Within r²SCAN+rVV10, the reaction Ti-O + CH3OH → Ti-OCH3 + H-O of one molecule with one Ti-O bond in TiO2 in the amorphous state (precursor complex for attack at the Ti of one TiO6 unit, on a typical 1.95 Å bond whose leaving O is shared by 3 Ti at 107° and 135° to it) (remark: a learned potential made the glass; other bonds change too) is found to have an interatomic distance from the attacked Ti center to the leaving-group O of 2.06 Å, a Ti···O separation of the attacked centre and the guest molecule's O of 4.32 Å, a separation of the migrating hydrogen from the molecule-derived oxygen of 1.02 Å and a distance d(O–H) between the leaving and transferred atoms of 3.90 Å.